Computed values

## gamma-zinc phosphate (P2$_{1}$/c)
r²SCAN results
rms atomic displacement of zinc per Cartesian direction at 298 K: 0.100 Å
rms atomic displacement of phosphorus per Cartesian direction at 298 K: 0.080 Å
rms atomic displacement of oxygen per Cartesian direction at 298 K: 0.104 Å

## ZnP$_{3}$O$_{9}$ (Cc)
r²SCAN results
rms atomic displacement of zinc per Cartesian direction at 298 K: 0.099 Å
rms atomic displacement of phosphorus per Cartesian direction at 298 K: 0.091 Å
rms atomic displacement of oxygen per Cartesian direction at 298 K: 0.121 Å

## CaSnRuO6 (P-31c)
r²SCAN results
rms atomic displacement of calcium per Cartesian direction at 298 K: 0.090 Å
rms atomic displacement of tin per Cartesian direction at 298 K: 0.081 Å
rms atomic displacement of ruthenium per Cartesian direction at 298 K: 0.074 Å
rms atomic displacement of oxygen per Cartesian direction at 298 K: 0.093 Å

## Cu$_{4}$O(PO$_{4}$)$_{2}$ (Pnma)
r²SCAN results
rms atomic displacement of copper per Cartesian direction at 298 K: 0.093 Å
rms atomic displacement of phosphorus per Cartesian direction at 298 K: 0.071 Å
rms atomic displacement of oxygen per Cartesian direction at 298 K: 0.096 Å

## ZrCuSn2 (P4/nmm)
r²SCAN results
rms atomic displacement of zirconium per Cartesian direction at 298 K: 0.078 Å
rms atomic displacement of copper per Cartesian direction at 298 K: 0.122 Å
rms atomic displacement of tin per Cartesian direction at 298 K: 0.093 Å

## Sr$_{2}$TeSe (R$\bar{3}$m)
r²SCAN+rVV10 results
rms atomic displacement of strontium per Cartesian direction at 298 K: 0.103 Å
rms atomic displacement of tellurium per Cartesian direction at 298 K: 0.100 Å
rms atomic displacement of selenium per Cartesian direction at 298 K: 0.101 Å

## YCu$_{7}$O$_{12}$ (Im$\bar{3}$)
r²SCAN results
rms atomic displacement of yttrium per Cartesian direction at 298 K: 0.071 Å
rms atomic displacement of copper per Cartesian direction at 298 K: 0.057 Å
rms atomic displacement of oxygen per Cartesian direction at 298 K: 0.073 Å

## L21 Ni$_{2}$HfSn
r²SCAN results
rms atomic displacement of nickel per Cartesian direction at 298 K: 0.113 Å
rms atomic displacement of hafnium per Cartesian direction at 298 K: 0.069 Å
rms atomic displacement of tin per Cartesian direction at 298 K: 0.075 Å

## AlCr$_{5}$S$_{8}$ (F$\bar{4}$3m)
r²SCAN results
rms atomic displacement of aluminum per Cartesian direction at 298 K: 0.080 Å
rms atomic displacement of chromium per Cartesian direction at 298 K: 0.078 Å
rms atomic displacement of sulfur per Cartesian direction at 298 K: 0.080 Å

## MgTiIrAl (F$\bar{4}$3m)
r²SCAN results
rms atomic displacement of magnesium per Cartesian direction at 298 K: 0.082 Å
rms atomic displacement of titanium per Cartesian direction at 298 K: 0.064 Å
rms atomic displacement of iridium per Cartesian direction at 298 K: 0.062 Å
rms atomic displacement of aluminum per Cartesian direction at 298 K: 0.073 Å

## BaRuCl$_{6}$ (C2/c)
r²SCAN+rVV10 results
rms atomic displacement of barium per Cartesian direction at 298 K: 0.134 Å
rms atomic displacement of ruthenium per Cartesian direction at 298 K: 0.126 Å
rms atomic displacement of chlorine per Cartesian direction at 298 K: 0.155 Å

## NbRhGe (F$\bar{4}$3m)
r²SCAN results
rms atomic displacement of niobium per Cartesian direction at 298 K: 0.058 Å
rms atomic displacement of rhodium per Cartesian direction at 298 K: 0.059 Å
rms atomic displacement of germanium per Cartesian direction at 298 K: 0.066 Å

## K2Hf3OF12 (R-3m)
r²SCAN results
rms atomic displacement of potassium per Cartesian direction at 298 K: 0.143 Å
rms atomic displacement of hafnium per Cartesian direction at 298 K: 0.068 Å
rms atomic displacement of oxygen per Cartesian direction at 298 K: 0.080 Å
rms atomic displacement of fluorine per Cartesian direction at 298 K: 0.103 Å

## Bi$_{4}$SnSe$_{7}$ (P$\bar{3}$m1)
r²SCAN+rVV10 results
rms atomic displacement of bismuth per Cartesian direction at 298 K: 0.114 Å
rms atomic displacement of tin per Cartesian direction at 298 K: 0.121 Å
rms atomic displacement of selenium per Cartesian direction at 298 K: 0.106 Å

## BaZn5 (Cmcm)
r²SCAN results
rms atomic displacement of barium per Cartesian direction at 298 K: 0.107 Å
rms atomic displacement of zinc per Cartesian direction at 298 K: 0.106 Å

## MnCu7 (Fm-3m)
r²SCAN results
rms atomic displacement of manganese per Cartesian direction at 298 K: 0.074 Å
rms atomic displacement of copper per Cartesian direction at 298 K: 0.083 Å

## Ba$_{2}$MnTaO$_{6}$ (I4/mmm)
r²SCAN+U results
rms atomic displacement of barium per Cartesian direction at 298 K: 0.074 Å
rms atomic displacement of manganese per Cartesian direction at 298 K: 0.065 Å
rms atomic displacement of tantalum per Cartesian direction at 298 K: 0.054 Å
rms atomic displacement of oxygen per Cartesian direction at 298 K: 0.081 Å

## Fe15Co (Pm-3m)
r²SCAN results
rms atomic displacement of iron per Cartesian direction at 298 K: 0.069 Å
rms atomic displacement of cobalt per Cartesian direction at 298 K: 0.066 Å

## magnesium sulfate (MgSO$_{4}$) (Cmcm)
r²SCAN results
rms atomic displacement of magnesium per Cartesian direction at 298 K: 0.082 Å
rms atomic displacement of sulfur per Cartesian direction at 298 K: 0.066 Å
rms atomic displacement of oxygen per Cartesian direction at 298 K: 0.087 Å

## CaIrTeO$_{6}$ (P$\bar{3}$1c)
r²SCAN results
rms atomic displacement of calcium per Cartesian direction at 298 K: 0.082 Å
rms atomic displacement of iridium per Cartesian direction at 298 K: 0.061 Å
rms atomic displacement of tellurium per Cartesian direction at 298 K: 0.063 Å
rms atomic displacement of oxygen per Cartesian direction at 298 K: 0.085 Å

## BiCr3(BO3)4 (R32)
r²SCAN+U results
rms atomic displacement of bismuth per Cartesian direction at 298 K: 0.074 Å
rms atomic displacement of chromium per Cartesian direction at 298 K: 0.057 Å
rms atomic displacement of boron per Cartesian direction at 298 K: 0.068 Å
rms atomic displacement of oxygen per Cartesian direction at 298 K: 0.080 Å

## Co$_{3}$O$_{2}$F$_{4}$ (P2$_{1}$/c)
r²SCAN+U results
rms atomic displacement of cobalt per Cartesian direction at 298 K: 0.070 Å
rms atomic displacement of oxygen per Cartesian direction at 298 K: 0.084 Å
rms atomic displacement of fluorine per Cartesian direction at 298 K: 0.093 Å

## NbSbO5 (C2/c)
r²SCAN results
rms atomic displacement of niobium per Cartesian direction at 298 K: 0.073 Å
rms atomic displacement of antimony per Cartesian direction at 298 K: 0.053 Å
rms atomic displacement of oxygen per Cartesian direction at 298 K: 0.090 Å

## MgAs2O4 (P42/mbc)
r²SCAN results
rms atomic displacement of magnesium per Cartesian direction at 298 K: 0.084 Å
rms atomic displacement of arsenic per Cartesian direction at 298 K: 0.086 Å
rms atomic displacement of oxygen per Cartesian direction at 298 K: 0.099 Å